{"compound": "Bi1 Cl1 Te1", "space_group": "P63mc", "system": "+2% equibiaxial strain in (0001), other strain components zero", "method": "PBE+D3(BJ)", "lowest q = 0 optical phonon frequency ν_opt (minus sign if imaginary) [cm-1]": 15.89}